DFT results

At the r2SCAN on r2SCAN+rVV10 geometries level, a surface Hf atom (bonded to 5 O and N, and to N of the adsorbate; 1.1 Å below the adsorbate-free surface's top heavy atom) beside intact adsorbed Hf(NMe2)4 on aminated monoclinic HfO2(001) (bridging NH2: 3.8 nm⁻², bridging OH: 3.8 nm⁻²) (adsorbed at an areal density of 0.95/nm²) (remark: the surface is metastable, as it has a lower form; at best metastable, as a reacted form is lower) shows a net Bader charge of the hafnium atom in the ground state of 2.62 e.